Simulation summary

formula & symmetry & case & functional & result \\
\hline
Fe3Co2Ni & No. 10 & +2% biaxial strain in the (100) plane & MACE-MPA-0 (machine-learned potential) & energy relative to the unstrained cell 10.20 meV/atom; mean in-plane stress, positive in tension 6.698 GPa \\
KSrZrNbO6 & No. 129 & +1.5% biaxial strain in the (001) plane & PET-MAD-S 1.6 (machine-learned potential) & energy relative to the unstrained cell 7.012 meV/atom; mean in-plane stress, positive in tension 5.378 GPa \\
CdCl2 & R-3m & -1.5% uniaxial strain along [1-100] & PBE+D3(BJ) & energy relative to the unstrained cell 0.875 meV/atom; uniaxial stress, positive in tension -0.649 GPa \\
ordered ZnS0.75Te0.25 & No. 8 & -1% biaxial strain in the (001) plane & SevenNet-0 (machine-learned potential) & energy relative to the unstrained cell 1.182 meV/atom; mean in-plane stress, positive in tension -0.842 GPa \\
HfTiO4 & Pc & -1% uniaxial strain along [100] & PBE & energy relative to the unstrained cell 0.950 meV/atom; uniaxial stress, positive in tension -2.569 GPa \\
Pb2SSe & P4/nmm & +2.25% shear strain between [100] and [001] & r2SCAN+rVV10 & energy relative to the unstrained cell 0.815 meV/atom; shear stress 0.421 GPa \\
β-quartz silicon dioxide & - & +1.2% biaxial strain in the (0001) plane & non-SCC DFTB (tight binding) & energy relative to the unstrained cell 1.620 meV/atom; mean in-plane stress, positive in tension 1.660 GPa \\
cinnabar-type cadmium telluride & - & +1.5% biaxial strain in the (0001) plane & PBE & energy relative to the unstrained cell 1.658 meV/atom; mean in-plane stress, positive in tension 0.610 GPa \\
LiNbO3-type zinc metastannate & No. 161 & +2% uniaxial strain along [11-20], other dimensions held & rigid-ion Morse (force field) & energy relative to the unstrained cell 4.122 meV/atom; uniaxial stress, positive in tension 5.904 GPa \\
InGa2N3 & No. 186 & -1.5% biaxial strain in the (0001) plane, other dimensions held & GFN1-xTB (tight binding) & energy relative to the unstrained cell 4.367 meV/atom; mean in-plane stress, positive in tension -3.381 GPa \\
D019 Ti3Ga & No. 194 & -1.5% uniaxial strain along [11-20] & rev-vdW-DF2 & energy relative to the unstrained cell 1.237 meV/atom; uniaxial stress, positive in tension -1.929 GPa \\
SrMg2N2 & P-3m1 & -3.6% biaxial strain in the (0001) plane & PBE & energy relative to the unstrained cell 27.22 meV/atom; mean in-plane stress, positive in tension -8.693 GPa \\